DFT results

| Crystal | System | Functional | Cell volume divided by the number of cation sites [Å^3] | Half the trace of the in-plane stress tensor (tensile positive) [GPa] |
|---|---|---|---|---|
| Sc-doped antipolar orthorhombic Pbca Hf0.5Zr0.5O2 with 12.5% Sc on the cation sites and 3.12% charge-compensating O vacancies on the O sites | polar-phase (111) in-plane lattice, ε_∥ = +2%, this phase in its lowest-energy epitaxial orientation, single quasirandom Hf14Zr14Sc4O62 supercell | r²SCAN+rVV10 | 34.00 | 6.4 |